| compound | space group | theory | remark | result |
|---|---|---|---|---|
| La6RhIr2Pt | No. 146 | r2SCAN | - | shear elastic modulus 18.5 GPa; elastic modulus (E) 49.4 GPa; negative ratio of transverse to axial strain 0.33; calculated density 8.28 g/cm^3; bulk modulus B 49.1 GPa; universal elastic anisotropy index 0.13 |
| DyPtSn | No. 189 | r2SCAN | - | Dy 5d PDOS at E_F (states/eV/Dy atom) 0.35; Pt 5d PDOS at E_F (states/eV/Pt atom) 0.14; Sn 5s PDOS at E_F (states/eV/Sn atom) 0.026; Sn 5p PDOS at E_F (states/eV/Sn atom) 0.17 |
| LiSrNiF6 | No. 163 | r2SCAN+U | - | EFG asymmetry parameter η at the Ni site 0.00; Ni quadrupolar coupling magnitude 65.6 MHz; frequency of the uppermost Ni NQR line 32.8 MHz; fluorine electric field gradient (V_zz) 8.91 ×10²¹ V/m²; EFG asymmetry parameter η at the F site 0.25 |
| Ti6SnN | No. 166 | r2SCAN | - | Bader partial charge averaged over Ti sites 0.64 e; Bader partial charge averaged over Sn sites -1.74 e; Bader partial charge averaged over N sites -2.11 e |
| Ir2O5 | C2/c | r2SCAN | metallic, and in good metals electrons carry most of the heat | K/G 1.92; longitudinal wave velocity 5.57 km/s; transverse acoustic velocity 3.09 km/s; mean sound velocity v_m 3.44 km/s; θ_Debye 466 K; minimum lattice thermal conductivity 1.4 W/(m·K) |
| YBi3Se6 | P21/m | r2SCAN+rVV10 shifted to the HSE06 gap | - | n(589 nm) at 32° from c 4.33; real part of the refractive index for E ∥ b at 589 nm 4.36; n(589 nm) at 15° from the a axis 4.59 |
| Nb2Co3Ga2 | R3m | r2SCAN | - | elastic constant C11 320 GPa; elastic constant C12 132 GPa; elastic constant C13 115 GPa; elastic constant C33 323 GPa; elastic constant C44 93.3 GPa; elastic constant C14 -10.4 GPa |
| DyAg(C2O4)(SO4)·H2O | No. 12 | r2SCAN+rVV10 | - | energy separation ΔE to the next valence band 0.02 eV |